Q: What does DFT (r2SCAN) give for Rb2Zr3OF12 (R-3m)?
A: The maximum polar LO phonon wavenumber is 679 cm⁻¹.

Task: estimate the r²SCAN and r²SCAN+rVV10 result for CsAuSe (Cmcm).
Answer: maximum polar LO phonon wavenumber 240 cm⁻¹

Task: estimate the r²SCAN+U and HSE06 result for NiGeIrO6 (P-31c).
Answer: maximum polar LO phonon wavenumber 706 cm⁻¹

Q: What does r²SCAN and r²SCAN+rVV10 give for α-GeSe (Pnma)?
A: The maximum polar LO phonon wavenumber is 231 cm⁻¹.

Q: What does DFT (r2SCAN) give for VFe4AlSi2 (R-3m)?
A: The maximum polar LO phonon wavenumber is 455 cm⁻¹.

Task: estimate the r²SCAN and r²SCAN+rVV10 result for SrLaAgSe2S (Cmcm).
Answer: maximum polar LO phonon wavenumber 256 cm⁻¹

Q: What does r²SCAN and r²SCAN+rVV10 give for 2H-MoTe2 (P63/mmc)?
A: The maximum polar LO phonon wavenumber is 292 cm⁻¹.

Q: What does DFT (r2SCAN) give for SrMgP2O7 (P21/c)?
A: The maximum polar LO phonon wavenumber is 1213 cm⁻¹.

Task: estimate the r²SCAN+U and HSE06 result for NiP4O11 (P21/c).
Answer: maximum polar LO phonon wavenumber 1407 cm⁻¹

Q: What does DFT (r2SCAN) give for Mg2InTaO6 (R3)?
A: The maximum polar LO phonon wavenumber is 781 cm⁻¹.

Task: estimate the DFT (r2SCAN) result for La2SiO4(CN2) (P-1).
Answer: maximum polar LO phonon wavenumber 2121 cm⁻¹

Task: estimate the r²SCAN+U and HSE06 result for CoSiF6 (R-3).
Answer: maximum polar LO phonon wavenumber 852 cm⁻¹